Crystal; Space group; Theory; Electronic DOS in a window of about ±0.4 eV centered on the Fermi energy [states/eV per atom]; Shear modulus (VRH average) [GPa]; Young's modulus (Voigt–Reuss–Hill average) [GPa]; Mixing energy relative to Hf2CrIr and Ti2CrIr in the P4/mmm structure [meV/atom]; Poisson's ratio (Voigt–Reuss–Hill average); Longitudinal sound velocity v_l (polycrystalline) [km/s]
HfTi3Cr2Ir2; I4mm; r²SCAN; 0.752; 87.97; 230.9; 40.54; 0.312; 5.333